DFT results

Within GFN1-xTB (tight binding), Ga3Al3P2As4 (space group No. 156) (shear strain of +1.12% between the [1-100] and [0001] directions) is found to have a strain energy per atom of 0.225 meV per atom and a shearing stress (τ) of 0.289 GPa.